First-principles data

amorphous SiO<sub>2</sub> with a surface OH density of 4.1 nm⁻², band of the Si-O stretch of OH bonded to Mo and Si (one mode per cell) at the reacting site before the step O-H* + O-MoCl4* → (O)2MoCl3* + HCl (earlier: MoCl5 binds at O-H and loses Cl as HCl), A<sub>cell</sub> = 1.5 nm² by r²SCAN+rVV10 (remark: such values missed their lab check in r2SCAN+rVV10; one small patch, and a learned potential made the glass; less sure, as it couples to atoms that were held) -> harmonic vibrational wavenumber ν̃ 833 cm⁻¹